Computed values

We ran r2SCAN+rVV10 on F-43m YPtSb(110) on P-3m1 HfS2(0001) and found that its ideal work of separation is 0.755 J/m^2, its shortest film–substrate distance is 2.56 Å and its interface dipole Δ is -1.28 eV.

We ran r2SCAN+rVV10 on NbGa$_3$(001)/Ta$_3$AlC$_2$(0001) and found that its ideal work of separation is 4.66 J/m^2, its shortest film–substrate distance is 2.62 Å and its contact potential difference Φ(film) − Φ(substrate) is -0.681 eV.